Simulation summary

We ran ωB97M-V//ωB97X-D3(BJ) on gaseous BHBr (name: bromohydridoboron) and found that its adiabatic ionization energy is 7.35 eV.
We ran r2SCAN-D4//ωB97X-D3(BJ) on gaseous Ru(Me-amd)(CO)2 (name: dicarbonyl(N,N'-dimethylacetamidinato)ruthenium) (remark: not checked against measurements; a ground state's spin is unsure) and found that its adiabatic ionization energy is 7.06 eV.
We ran ωB97M-V//ωB97X-D3(BJ) on gaseous PtF (name: platinum monofluoride) (remark: not checked against measurements; includes a large, rough spin-orbit shift; a ground state's spin is unsure) and found that its adiabatic ionization energy is 9.87 eV.
We ran PBE0-D3(BJ)//ωB97X-D3(BJ) on gaseous LaFCl2 (name: dichlorofluorolanthanum) (remark: not checked against measurements) and found that its adiabatic ionization energy is 9.82 eV, its electron affinity (vertical) is 1.20 eV, its adiabatic electron affinity (EA_a) is 1.22 eV and its anion vertical detachment energy is 1.42 eV.
When gaseous GeFCl (name: chlorofluorogermylene) is calculated with ωB97M-V//ωB97X-D3(BJ) (remark: not checked against measurements), the adiabatic ionization energy is 10.72 eV, the electron affinity (vertical) is 0.84 eV, the adiabatic electron affinity (EA_a) is 1.09 eV and the anion vertical detachment energy is 1.28 eV.
When gaseous CuCp(SMe2) (name: (cyclopentadienyl)(dimethyl sulfide)copper) is calculated with B2GP-PLYP-D3(BJ)//ωB97X-D3(BJ) (remark: not checked against measurements), the adiabatic ionization energy is 6.89 eV and the adiabatic EA (anion relaxes to weakly associated fragments) is 0.12 eV.
We ran r2SCAN-D4//ωB97X-D3(BJ) on gaseous LaCl3 (name: lanthanum trichloride) (remark: not checked against measurements) and found that its adiabatic ionization energy is 9.87 eV, its electron affinity (vertical) is 1.42 eV, its adiabatic electron affinity (EA_a) is 1.49 eV and its anion vertical detachment energy is 1.62 eV.
When gaseous NBr3 (name: nitrogen tribromide) is calculated with B2GP-PLYP-D3(BJ)//ωB97X-D3(BJ) (remark: not checked against measurements), the adiabatic ionization energy is 9.02 eV, the electron affinity (vertical) is 1.68 eV, the adiabatic electron affinity (EA_a) is 2.46 eV and the anion vertical detachment energy is 3.43 eV.
We ran ωB97M-V//ωB97X-D3(BJ) on gaseous CoOF (name: fluorooxocobalt) (remark: not checked against measurements; a ground state's spin is unsure; spin-contaminated) and found that its adiabatic ionization energy is 11.42 eV.
When gaseous Co(CO)(NO)(CNMe) (name: carbonyl(methyl isocyanide)(nitrosyl)cobalt) is calculated with B2GP-PLYP-D3(BJ)//ωB97X-D3(BJ) (remark: not checked against measurements), the adiabatic ionization energy is 6.36 eV and the electron affinity (vertical) is 0.17 eV.
We ran ωB97M-V//ωB97X-D3(BJ) on gaseous Ga(NH2) (name: amidogallium) (remark: not checked against measurements) and found that its adiabatic ionization energy is 8.50 eV.
When gaseous SiF4 (name: silicon tetrafluoride) is calculated with r2SCAN-D4//ωB97X-D3(BJ), the adiabatic ionization energy is 14.72 eV.
When gaseous Mo(N2) (name: (dinitrogen)molybdenum) is calculated with PBE0-D3(BJ)//ωB97X-D3(BJ) (remark: not checked against measurements), the adiabatic ionization energy is 6.46 eV, the electron affinity (vertical) is 0.35 eV, the adiabatic electron affinity (EA_a) is 0.35 eV and the anion vertical detachment energy is 0.36 eV.
When gaseous CH2C≡CH (name: propargyl radical) is calculated with CCSD(T)//ωB97X-D3(BJ), the adiabatic ionization energy is 8.66 eV and the adiabatic electron affinity (EA_a) is 0.90 eV.
We ran ωB97M-V//ωB97X-D3(BJ) on gaseous TiF3Cl (name: chlorotrifluorotitanium) (remark: not checked against measurements) and found that its adiabatic ionization energy is 12.06 eV, its electron affinity (vertical) is 1.32 eV, its adiabatic electron affinity (EA_a) is 2.22 eV and its anion vertical detachment energy is 3.02 eV.
When gaseous Mo(CO)4(N2) (name: tetracarbonyl(dinitrogen)molybdenum) is calculated with PBE0-D3(BJ)//ωB97X-D3(BJ) (remark: not checked against measurements), the adiabatic ionization energy is 8.11 eV, the electron affinity (vertical) is 1.62 eV, the adiabatic electron affinity (EA_a) is 1.84 eV and the anion vertical detachment energy is 2.00 eV.